First-principles data

## Ba3Cr2MoO9 (P63/mmc)
DFT (r2SCAN) results
largest atomic moment: 2.22 μB
magnetisation: 0.00 T
lead of parallel spins over the best other order: -99 meV per magnetic atom

## NaNi2O4 (P2/m)
DFT (r2SCAN) results
largest atomic moment: 0.81 μB
magnetisation: 0.00 T
lead of parallel spins over the best other order: -3 meV per magnetic atom

## MnFe3 (P4/mmm, no. 123)
DFT (r2SCAN) results
largest atomic moment: 3.18 μB
magnetisation: 0.00 T
size of the spin polarisation at Fermi level: 0.00 %
lead of parallel spins over the best other order: -42 meV per magnetic atom

## antiperovskite Co3CuN
DFT (r2SCAN) results
largest atomic moment: 1.57 μB
magnetisation: 1.11 T
size of the spin polarisation at Fermi level: 50 %
lead of parallel spins over the best other order: 78 meV per magnetic atom

## MnCoB3 (Cmcm)
DFT (r2SCAN) results
largest atomic moment: 2.59 μB
magnetisation: 0.00 T
size of the spin polarisation at Fermi level: 0.00 %
lead of parallel spins over the best other order: -94 meV per magnetic atom

## Mn2Al5 (P63/mmc, no. 194)
DFT (r2SCAN) results
largest atomic moment: 2.51 μB
magnetisation: 0.00 T
size of the spin polarisation at Fermi level: 0.00 %
lead of parallel spins over the best other order: -33 meV per magnetic atom

## Fe3Ir4 (I4/mmm, no. 139)
DFT (r2SCAN) results
remark: the magnetic order is undecided
largest atomic moment: 3.16 μB
magnetisation: 0.35 T
size of the spin polarisation at Fermi level: 8 %
lead of parallel spins over the best other order: 0.0 meV per magnetic atom

## NiSc7W12O48 (P1)
DFT (r2SCAN) results
remark: the magnetic order is undecided
largest atomic moment: 2.08 μB
magnetisation: 0.03 T
lead of parallel spins over the best other order: 0.0 meV per magnetic atom

## Li2GeVO5 (P4/nmm, no. 129)
r2SCAN+U results
remark: the magnetic order is undecided
largest atomic moment: 0.71 μB
magnetisation: 0.00 T
lead of parallel spins over the best other order: 0.0 meV per magnetic atom

## Sr4BiOsV6O22 (P1)
DFT (r2SCAN) results
remark: the magnetic order is undecided
largest atomic moment: 0.51 μB
magnetisation: 0.02 T
lead of parallel spins over the best other order: 0.0 meV per magnetic atom

## MnCo2Ga8 (P4/mmm, no. 123)
DFT (r2SCAN) results
largest atomic moment: 3.42 μB
magnetisation: 0.05 T
size of the spin polarisation at Fermi level: 9 %
lead of parallel spins over the best other order: -57 meV per magnetic atom

## BaSrGdBiO6 (P21, no. 4)
r2SCAN+rVV10 results
remark: the magnetic order is undecided
largest atomic moment: 6.82 μB
magnetisation: 0.00 T
lead of parallel spins over the best other order: 0.0 meV per magnetic atom